Task: estimate the r2SCAN+U result for monoclinic Fe(SeO₃)F(001) surface (P2₁/c, No. 14) (outermost layer O, subsurface Se).
Answer: out-of-plane displacement of outer oxygen atoms (positive away from the slab centre) -0.99 Å

Q: What does r²SCAN give for the (100) surface of Tb3Al2 (P42/mnm) (ending in half a plane of Tb over 2 Al)?
A: The out-of-plane displacement of outer terbium atoms (positive away from the slab centre) is -0.29 Å.

Task: estimate the r2SCAN+rVV10 result for rhombohedral TlTmSe₂(10-17) surface (R-3m, No. 166) (outermost layer a half layer of Tl, subsurface Se).
Answer: out-of-plane displacement of outer thallium atoms (positive away from the slab centre) -0.22 Å

Q: What does r²SCAN give for orthorhombic Y₂Pt(001) surface (Pnma, No. 62) (outermost layer Y, subsurface Pt)?
A: The out-of-plane displacement of outer yttrium atoms (positive away from the slab centre) is -0.01 Å.

Task: estimate the r²SCAN result for the (110) surface of TmRh3C (Pm-3m) (ending in half a plane of Rh over TmRhC).
Answer: out-of-plane displacement of outer rhodium atoms (positive away from the slab centre) -0.21 Å

Q: What does r2SCAN+U give for the (010) surface of Magnéli phase Ti6O11 (P-1) (ending in O over TiO)?
A: The out-of-plane displacement of outer oxygen atoms (positive away from the slab centre) is 0.09 Å.

Q: What does r²SCAN give for orthorhombic GdScS₃(121) surface (Pnma, No. 62) (outermost layer S, subsurface 2 S, S and S)?
A: The out-of-plane displacement of outer sulfur atoms (positive away from the slab centre) is 0.06 Å.

Q: What does r²SCAN give for trigonal LaInWO₆(10-10) surface (P-31c, No. 163) (outermost layer In (out of InW), subsurface 2 O, 2 O, W (out of InW) and 2 O)?
A: The out-of-plane displacement of outer indium atoms (positive away from the slab centre) is -0.24 Å.

Task: estimate the r2SCAN+U result for monoclinic LaMnTeO₆(001) surface (C2/c, No. 15) (outermost layer a half layer of La, subsurface O).
Answer: out-of-plane displacement of outer lanthanum atoms (positive away from the slab centre) -0.52 Å

Q: What does r²SCAN give for monoclinic La₂Si₃O₉(11-2) surface (C2/m, No. 12) (outermost layer O, subsurface O and 2 O)?
A: The out-of-plane displacement of outer oxygen atoms (positive away from the slab centre) is 0.27 Å.

Task: estimate the r²SCAN result for orthorhombic CuAl(100) surface (Pmma, No. 51) (outermost layer CuAl, subsurface CuAl).
Answer: out-of-plane displacement of outer copper atoms (positive away from the slab centre) -0.04 Å and out-of-plane displacement of outer aluminum atoms (positive away from the slab centre) 0.05 Å

Task: estimate the r²SCAN result for tetragonal Sc₂Sb(100) surface (P4/nmm, No. 129) (outermost layer Sc₂Sb, subsurface Sc₂Sb).
Answer: out-of-plane displacement of outer antimony atoms (positive away from the slab centre) 0.00 Å

Task: estimate the r²SCAN result for tetragonal EuPd₂Sb₂(101) surface (P4/nmm, No. 129) (outermost layer a half layer of Eu, subsurface PdSb).
Answer: out-of-plane displacement of outer europium atoms (positive away from the slab centre) -0.47 Å

Q: What does r2SCAN+rVV10 give for rhombohedral KSmS₂(10-14) surface (R-3m, No. 166) (outermost layer S, subsurface KSm)?
A: The out-of-plane displacement of outer sulfur atoms (positive away from the slab centre) is -0.01 Å.

Task: estimate the r²SCAN result for orthorhombic Ba₃Sc(CO₃)F₇(221) surface (Cmcm, No. 63) (outermost layer F, subsurface O).
Answer: out-of-plane displacement of outer fluorine atoms (positive away from the slab centre) 0.01 Å

Task: estimate the r²SCAN result for orthorhombic Sc₆Pd₅Ge(011) surface (Immm, No. 71) (outermost layer a half layer of Ge, subsurface Sc).
Answer: out-of-plane displacement of outer germanium atoms (positive away from the slab centre) -0.29 Å